Crystal	Space group	System	Functional	Remark	Result
an isolated pair of neutral Ne and Te atoms	-	lowest electronic state found, classical scattering by the repulsive part of the potential, by centre-of-mass energy	scalar-relativistic PBE0	not checked against measurements	σ_m at 100 eV 3.44 Å²; σ_m at 300 eV 2.10 Å²; σ_m at 1000 eV 1.03 Å²; σ_m at 3000 eV 0.483 Å²
isolated Ga atom on a suspended pristine 1T-SnS2 monolayer	-	-	RPBE on r²SCAN+rVV10 geometries	not checked against measurements; a trap on the path costs more to leave	activation energy for penetration of the sheet from the site where it lands 2.96 eV
non-crystalline Ga2O3	-	reaction Ga-O + H2O → Ga-OH + H-O of one molecule with one Ga-O bond, attack on Ga bonded to 4 O, cleaving one typical 1.82 Å bond to O that links 3 Ga, at 119° and 133° to that bond	PBE0-D3(BJ) on r²SCAN+rVV10 geometries	a learned potential made the glass	calculated supercell bandgap at the Γ point prior to insertion of the molecule 4.38 eV; calculated zone-center band gap of the supercell with the intact molecule next to the reaction site 4.44 eV
gaseous NiHI	-	-	PBE0-D3(BJ)	-	permanent dipole moment 1.86 D; highest occupied molecular orbital (HOMO) energy -7.71 eV; calculated HOMO/LUMO gap, ΔE_H-L 3.56 eV; E_ZPVE 15.0 kJ mol⁻¹; standard absolute molar entropy, 298 K 288 J/(mol K); harmonic IR peak position of the most intense band 1929 1/cm
the aqueous cleavage of the Ta-N bond of TaO(OH)2-NHTaO(OH)2 (a cluster model of the oxidised surface of a nitride of Ta) by HF with H3O⁺	-	3 further explicit waters, etchant at 1 mol/L, its parts already together, a path on which the metal first binds the new group	LC-ωPBE-D3(BJ)/SMD//B3LYP-D4	this method missed its lab check; the change with temperature is unreliable; the metal has fewer neighbors than in many solids, so may react far more easily than its film; the metal may hold too few waters; ωB97M-V's barriers on metals are below measured ones; forms with a further bridge, which can be much lower, were left out	log10(k_Eyring/s⁻¹) per bond at 80 °C with 1 mol/L pre-associated etchant 4.3
amorphous SiO2 with 2.1 OSiMe3 and 2.1 OH per nm²	-	recoil ejection of CH3 from the surface, outward momentum normal to the surface imparted to the entire CH3 moiety, attached via 1 C–Si bond with its C lying 0.92 Å beneath the topmost atom, 1.45 nm² simulation cell, 0 K	r²SCAN molecular dynamics	not checked against measurements; a learned potential made the glass; the threshold for a recoil of one of its atoms alone could be quite different	recoil energy threshold 4.83 eV; threshold recoil energy as a multiple of the removal energy without relaxation 1.13
Si(100)-(2×1), with one Cl on each dimer atom	-	SiH4 adsorbed, 1.18 nm² cell	transition-state theory on ωB97M-V//r²SCAN+rVV10	not checked against measurements	Arrhenius activation energy E_a,des for desorption of the intact molecule, T = 250 °C 0.03 eV; decadic logarithm of the molecular desorption rate constant in s⁻¹ at 150 °C 12.6; decadic logarithm of the molecular desorption rate constant in s⁻¹ at 250 °C 12.7; decadic logarithm of the molecular desorption rate constant in s⁻¹ at 350 °C 12.7; decadic logarithm of the molecular desorption rate constant in s⁻¹ at 450 °C 12.7
Ga-Zn-O in the amorphous phase (Ga:Zn at. ratio 1:2)	-	Ga atom (bonded to 4 O; 3.98 Å from the defect) at an O vacancy holding one H (charge -1; as H on metal; the missing O was bonded to 2 Ga and 1 Zn; nearest metals Ga at 1.6 Å, Ga at 1.7 Å, Zn at 2.1 Å, Zn at 2.6 Å and Zn at 3.5 Å)	LAK on r²SCAN geometries	such values missed their lab check; a learned potential made the glass; metals trap two of the electrons, and in HSE06 such forms are almost never as stable as charge +1	quadrupole interaction constant C_Q of the ⁷¹Ga nucleus -20.1 MHz
In-Ga-O in the amorphous phase (In:Ga at. ratio 1:2)	-	O atom (of those within 4 Å) whose 1s level changes most at an O vacancy (charge 0)	LAK on r²SCAN geometries	such values missed their lab check; a learned potential made the glass; some sites include a lasting rearrangement of the glass	average magnitude of C_Q = e²qQ/h for ¹⁷O across 9 sites 4.42 MHz; min abs(C_Q) of ¹⁷O over 9 sites 2.51 MHz; max abs(C_Q) of ¹⁷O over 9 sites 5.63 MHz; SD (1σ) of abs(C_Q) for ¹⁷O over 9 sites 1.03 MHz; site-averaged magnitude of C_Q for ¹⁷O coordinated to 2 In and 1 Ga (3 sites) 4.49 MHz; site-averaged magnitude of C_Q for ¹⁷O coordinated to 1 In and 2 Ga (3 sites) 4.22 MHz
antipolar orthorhombic (Pbca) ZrO2 with Sc on 12.5% of the cation sites and Ta on 12.5% of the cation sites	-	stress-free, one quasi-random Zr24Sc4Ta4O64 cell	r²SCAN+rVV10	-	volume/cation 33.04 Å3
gas-phase dissociative electron attachment e⁻ + TaEt → Ta + C2H5⁻	-	-	PBE0-D3(BJ)//ωB97X-D3(BJ)	not checked against measurements; an atom's spin-orbit lowering may be too small	0 K thermochemical threshold energy 2.72 eV
decomposition of adsorbed CCHCHCC to adsorbed CHCC and adsorbed CHC on the Mo(111) surface	-	-	harmonic transition-state theory on r²SCAN+rVV10//rev-vdW-DF2	the same calculation in rev-vdW-DF2 missed its lab check on barriers; a much lower path may exist	log10 of the forward rate constant in s⁻¹ at 200 °C 2.6; log10 of the forward rate constant in s⁻¹ at 300 °C 4.6; log10 of the forward rate constant in s⁻¹ at 400 °C 6.0; log10(k_rev/s⁻¹) at 300 °C, per site at unit coverages -1.9
defective α-AlF3(01-12) surface with one AlF3 added as an ad-unit	-	ligand transfer F* + HCOOH → HCOO* + HF, which hands HCOO to the added Al atom (originally bonded to 5 F), 1.92 nm² supercell	transition-state theory on ωB97M-V//r²SCAN+rVV10	r2SCAN+rVV10 missed its lab check on barriers; a higher saddle may lie on the way; a lower path may exist; the barrier may be largely the molecule's release from another site; the products lie above the transition state	log10 of the surface reaction rate constant in s⁻¹ at 150 °C, from the adsorbed state -12.1; log10 of the surface reaction rate constant in s⁻¹ at 250 °C, from the adsorbed state -7.1; log10 of the surface reaction rate constant in s⁻¹ at 350 °C, from the adsorbed state -3.8
alpha-Al2O3	R-3c	C on O's site, charge 0, spin 1, about C2 symmetry	PBEsol on HSE06 geometries	such values missed their lab check; not corrected for spin contamination; values under 150 MHz may be the supercell's	spin-spin dipolar zero-field splitting parameter D 18345 MHz; magnitude of the transverse zero-field splitting from dipolar spin-spin coupling alone 115 MHz
Co(0001) clean surface	-	reaction MoCl3* → MoCl2* + Cl* (further dissociation; following MoCl5 → MoCl4* + Cl* and then MoCl4* → MoCl3* + Cl*; the grafted Mo is bonded to five Co of the surface), 0.84 nm² supercell	transition-state theory on RPBE//r²SCAN+rVV10	not checked against measurements; the reference surface isn't in its lowest form	base-10 logarithm of the rate constant (s⁻¹) at 100 °C, with the start of the path as the reference state 10.8; base-10 logarithm of the rate constant (s⁻¹) at 200 °C, with the start of the path as the reference state 11.2; base-10 logarithm of the rate constant (s⁻¹) at 300 °C, with the start of the path as the reference state 11.5; base-10 logarithm of the rate constant (s⁻¹) at 400 °C, with the start of the path as the reference state 11.7
otherwise H-covered 4H-SiC(000-1)	-	reaction H(g) + F* → HF(g) (abstraction by a radical) at a surface C atom, a neighbouring C bears H, 0.98 nm² cell	HSE06-D3(BJ)//r²SCAN+rVV10	its k-points omit Γ, so the gap may be too wide	calculated thin-slab band gap with surface states for the starting surface 3.76 eV; E_HOMO (slab, vs. vacuum, before reaction) -4.99 eV; pre-reaction slab LUMO (vs. vacuum) -1.22 eV; calculated HOMO–LUMO gap of the thin slab at the TS (including surface states) 2.89 eV; calculated energy gap of the reacted thin slab including surface states once any gaseous product has left 1.95 eV; E_HOMO (slab, vs. vacuum, after reaction, any gas product removed) -4.64 eV
H-transfer step N2H4(ad) + hfac(ad) → NH2NH(ad) + hfacH(ad) on the (0001) facet of Ru	-	Hhfac: hexafluoroacetylacetone (enol), hfac: hexafluoroacetylacetonate	RPBE//rev-vdW-DF2	a lower minimum lies just before the saddle	E_TS − E_IS, with the reactants adsorbed separately as the initial state 0.33 eV
CH3CHCHC(CH3)O adsorbate on the Al/Sc-terminated Al3Sc(111) facet	-	-	RPBE//rev-vdW-DF2	the same calculation in rev-vdW-DF2 missed its lab check on binding energies	Gibbs adsorption energy within the harmonic approximation at 200 °C and 10 Pa 0.67 eV; Gibbs adsorption energy within the harmonic approximation at 300 °C and 10 Pa 0.97 eV; Gibbs adsorption energy within the harmonic approximation at 400 °C and 10 Pa 1.27 eV
O diffusion along the Σ9 (114)[1-10] STGB in fcc Rh	-	-	DFT (r2SCAN)	this method missed its lab check	[1-10] diffusion activation energy, migration plus any defect formation 1.03 eV; [22-1] diffusion activation energy, migration plus any defect formation 1.88 eV; change in diffusion activation energy from bulk to boundary (direction of lowest activation energy) -0.49 eV; activation energy in the easiest direction minus the bulk value, plus the segregation energy -1.73 eV
rutile GeO2	-	V(O)-V(O) associate, most stable configuration of each charge state	hybrid DFT (HSE06)	not checked against measurements	P_min (q = +2, E_F at VBM), lowest principal value of the elastic dipole tensor P_ij (P > 0 for expansion) -8.7 eV; middle eigenvalue of the elastic dipole tensor, charge state +2, E_F at the valence band maximum (positive for lattice expansion) 1.9 eV; most positive principal value of the elastic dipole tensor for charge state +2, Fermi level pinned at the VBM (positive for an expansive defect) 14.9 eV
anatase TiO2	I41/amd	Cu on Ti's site, charge +1, spin 2, about Cs symmetry, nucleus: O with 2 Ti at 1.89 to 1.96 Å and 1 Cu at 1.95 Å, 1.95 Å from the atom with the most spin, mean of 2 alike	PBEsol on HSE06 geometries	a lower, rearranged state exists	¹⁷O isotropic hyperfine coupling constant -17.1 MHz; ¹⁷O axial hyperfine parameter b with A∥ = a + 2b -5.54 MHz; electric quadrupole interaction constant eQV_zz/h of O-17 -3.83 MHz; site spin magnetisation (Voronoi-cell integration) 0.177 electrons
clean GaN(10-10), with one Sc atom in the nearest like top site that isn't bonded to the site	-	reaction NH3(g) → NH2* + H* (dissociative adsorption; NH2 goes to the Ga atom and H to the N atom) at two bonded surface atoms (bare Ga and bare N), 1.32 nm² cell	transition-state theory on ωB97M-V//r²SCAN+rVV10	r2SCAN+rVV10 missed its lab check on barriers; the adsorbed state is at another site	log10 of the surface reaction rate constant in s⁻¹, starting from the adsorbed state, at 700 °C 8.7; log10 of the surface reaction rate constant in s⁻¹, starting from the adsorbed state, at 900 °C 9.5; log10 of the surface reaction rate constant in s⁻¹, starting from the adsorbed state, at 1100 °C 10.1
SiH2Br2 adsorbed on the W(110) surface	-	-	rev-vdW-DF2	this method missed its lab check; some starts fell apart, so it may be short-lived	binding energy to the surface (negative if bound) -2.88 eV; ΔE_f (vs. HBr(g), SiH4(g), H2(g)) -4.40 eV
the gas-phase dissociation GaMe(OMe)2 → Ga(OMe)2 + CH3	-	-	ωB97M-V//ωB97X-D3(BJ)	not checked against measurements	bond dissociation energy at 0 K 3.26 eV